Simulation summary

* wurtzite CdS (P63mc), Ti on Cd's site: HSE06 shortest Ti–S bond length, q = +2 2.28 angstrom, displacement of Ti from the lattice site in charge state +2 0.01 angstrom, shortest Ti–S bond length, q = +1 2.39 angstrom, displacement of Ti from the lattice site in charge state +1 0.01 angstrom, shortest Ti–S bond length, q = 0 2.48 angstrom, displacement of Ti from the lattice site in charge state 0 0.02 angstrom